| formula | symmetry | method | result |
|---|---|---|---|
| Sc6Mg2O | Fm-3m | DFT-r2SCAN | average partial charge on scandium by Bader partitioning 0.64 e; average partial charge on oxygen by Bader partitioning -1.66 e |
| YAsS | P4/nmm | DFT-r2SCAN | average partial charge on yttrium by Bader partitioning 1.94 e; average partial charge on arsenic by Bader partitioning -0.57 e; average partial charge on sulfur by Bader partitioning -1.37 e |
| CuAgSn | F-43m | DFT-r2SCAN | average partial charge on copper by Bader partitioning -0.18 e; average partial charge on silver by Bader partitioning -0.14 e; average partial charge on tin by Bader partitioning 0.32 e |
| TaWMo | P3m1 | DFT-r2SCAN | average partial charge on tantalum by Bader partitioning 0.56 e; average partial charge on tungsten by Bader partitioning -0.44 e; average partial charge on molybdenum by Bader partitioning -0.12 e |
| La2Co5Zn12 | R-3m | DFT-r2SCAN | average partial charge on lanthanum by Bader partitioning 1.41 e; average partial charge on cobalt by Bader partitioning -0.17 e; average partial charge on zinc by Bader partitioning -0.16 e |
| Ce6PSe3S2 | C2/m | DFT-r2SCAN | average partial charge on cerium by Bader partitioning 1.56 e; average partial charge on phosphorus by Bader partitioning -1.92 e; average partial charge on selenium by Bader partitioning -1.44 e; average partial charge on sulfur by Bader partitioning -1.56 e |
| Zr2P | Pnma | DFT-r2SCAN | average partial charge on zirconium by Bader partitioning 0.97 e; average partial charge on phosphorus by Bader partitioning -1.95 e |
| ErCrTeO6 | P-31c | r²SCAN+U | average partial charge on erbium by Bader partitioning 2.32 e; average partial charge on chromium by Bader partitioning 1.89 e; average partial charge on tellurium by Bader partitioning 3.44 e; average partial charge on oxygen by Bader partitioning -1.28 e |
| Ta4Ir5In | Pmmm | DFT-r2SCAN | average partial charge on tantalum by Bader partitioning 1.37 e; average partial charge on iridium by Bader partitioning -1.23 e; average partial charge on indium by Bader partitioning 0.68 e |
| Sc2Cu2Ge3 | Cmcm | DFT-r2SCAN | average partial charge on scandium by Bader partitioning 1.54 e; average partial charge on copper by Bader partitioning -0.22 e; average partial charge on germanium by Bader partitioning -0.88 e |
| K2Cu3Zn(PO4)3F | P21/m | r²SCAN+U | average partial charge on potassium by Bader partitioning 0.89 e; average partial charge on copper by Bader partitioning 1.30 e; average partial charge on zinc by Bader partitioning 1.41 e; average partial charge on phosphorus by Bader partitioning 3.87 e; average partial charge on oxygen by Bader partitioning -1.50 e; average partial charge on fluorine by Bader partitioning -0.75 e |
| Cu2ZnAlS4 | I-42m | DFT-r2SCAN | average partial charge on copper by Bader partitioning 0.62 e; average partial charge on zinc by Bader partitioning 0.95 e; average partial charge on aluminum by Bader partitioning 2.33 e; average partial charge on sulfur by Bader partitioning -1.13 e |
| bcc arsenic | - | DFT-r2SCAN | average partial charge on arsenic by Bader partitioning 0.00 e |
| GdYBr6 | C2 | r²SCAN+rVV10 | average partial charge on gadolinium by Bader partitioning 2.00 e; average partial charge on yttrium by Bader partitioning 2.09 e; average partial charge on bromine by Bader partitioning -0.68 e |
| copper antimony ditelluride | Pna21 | r²SCAN+rVV10 | average partial charge on copper by Bader partitioning 0.21 e; average partial charge on antimony by Bader partitioning 0.53 e; average partial charge on tellurium by Bader partitioning -0.37 e |
| C4H10ClNO3 | P21 | r²SCAN+rVV10 | average partial charge on carbon by Bader partitioning 0.73 e; average partial charge on hydrogen by Bader partitioning 0.25 e; average partial charge on oxygen by Bader partitioning -1.19 e; average partial charge on nitrogen by Bader partitioning -1.15 e; average partial charge on chlorine by Bader partitioning -0.75 e |
| Sr5Au2Bi | I4/mcm | DFT-r2SCAN | average partial charge on strontium by Bader partitioning 1.20 e; average partial charge on gold by Bader partitioning -1.89 e; average partial charge on bismuth by Bader partitioning -2.25 e |
| RuAuAl2 | Cmmm | DFT-r2SCAN | average partial charge on ruthenium by Bader partitioning -1.97 e; average partial charge on gold by Bader partitioning -1.97 e; average partial charge on aluminum by Bader partitioning 1.97 e |
| C7H9N3O | P21/c | r²SCAN+rVV10 | average partial charge on carbon by Bader partitioning 0.31 e; average partial charge on hydrogen by Bader partitioning 0.24 e; average partial charge on oxygen by Bader partitioning -1.29 e; average partial charge on nitrogen by Bader partitioning -1.01 e |
| LuGG garnet | - | DFT-r2SCAN | average partial charge on lutetium by Bader partitioning 2.25 e; average partial charge on gallium by Bader partitioning 1.95 e; average partial charge on oxygen by Bader partitioning -1.38 e |
| YIrIn5 | P4/mmm | DFT-r2SCAN | average partial charge on yttrium by Bader partitioning 1.49 e; average partial charge on iridium by Bader partitioning -1.37 e; average partial charge on indium by Bader partitioning -0.02 e |
| Cs2SnS3 | C2/m | r²SCAN+rVV10 | average partial charge on cesium by Bader partitioning 0.82 e; average partial charge on tin by Bader partitioning 1.55 e; average partial charge on sulfur by Bader partitioning -1.06 e |
| C10H12ClNO | P-1 | r²SCAN+rVV10 | average partial charge on carbon by Bader partitioning 0.18 e; average partial charge on hydrogen by Bader partitioning 0.09 e; average partial charge on oxygen by Bader partitioning -1.26 e; average partial charge on nitrogen by Bader partitioning -1.35 e; average partial charge on chlorine by Bader partitioning -0.28 e |
| Sc2O2Se | P63/mmc | DFT-r2SCAN | average partial charge on scandium by Bader partitioning 2.00 e; average partial charge on oxygen by Bader partitioning -1.37 e; average partial charge on selenium by Bader partitioning -1.26 e |